Calculated properties

Task: estimate the PBEsol on HSE06 geometries result for a complex of Mg substituting for Al and a H interstitial in wurtzite aluminum nitride (charge -1, spin 1/2, about Cs symmetry, nucleus: Mg with 4 N at 2.02 to 2.05 Å, part of the defect, 2.32 Å from the atom with the most spin) (remark: this charge is never the stable one; the isotropic part lacks core polarization).
Answer: ²⁵Mg isotropic hyperfine coupling constant -0.95 MHz and axial component b of the ²⁵Mg hyperfine tensor (A∥ = A_iso + 2b) -0.22 MHz